{"compound": "Ag6Cu intermetallic", "space_group": "I4/mmm", "system": "Au(Ag) (site 1 of 3), 1/30 substitution", "method": "DFT (PBEsol)", "D(E) averaged from about 0.4 eV below to about 0.4 eV above E_F [states/eV per atom]": 0.265}
{"compound": "In2BiSe4", "space_group": "Imma", "system": "As substituting for Se (next to 1 Bi and 3 In), 1 in 16", "method": "TM", "D(E) averaged from about 0.4 eV below to about 0.4 eV above E_F [states/eV per atom]": 0.219}